First-principles data

PbPo [Fm-3m], (111) surface, ending in half a plane of Pb over Po, from the bulk band edges / HSE06 / electron affinity (EA): 3.6 eV
claudetite II (As₂O₃), (0 0 1)-oriented surface, AsO termination above AsO and O, from the bulk band edges / r2SCAN+rVV10 / electron affinity (EA): 2.5 eV
YCrWO₆ [Pna2₁, No. 33], (0 0 1)-oriented surface, a half-occupied layer of YO₂ termination above O, from the bulk band edges / HSE06 / electron affinity (EA): 3.1 eV
BaAs₂O₆ [C2/c, No. 15], (0 1 0)-oriented surface, 2 O termination above As, from the bulk band edges / r²SCAN / electron affinity (EA): 4.5 eV